Calculated properties

| crystal | space group | case | functional | magnetization M [μB/atom] |
|---|---|---|---|---|
| trigonal ZrMoS<sub>3</sub>Te | P3m1 | - | BEEF-vdW | 0.0 |
| rhombohedral Cu<sub>2</sub>MoBr<sub>6</sub> | R-3 | +2.4% biaxial strain in the (0001) plane | optB86b-vdW | 0.2 |
| Sc2Co3Pt | R-3m | - | LDA | 0.5 |
| monoclinic BaMnSO | P2<sub>1</sub>/m | - | r2SCAN+rVV10 | 0.0 |